Computed values

Task: estimate the PBEsol result for K3TeO3F3 (space group #146) (+3% biaxial strain in the (0001) plane, other dimensions held).
Answer: calculated energy gap 2.54 eV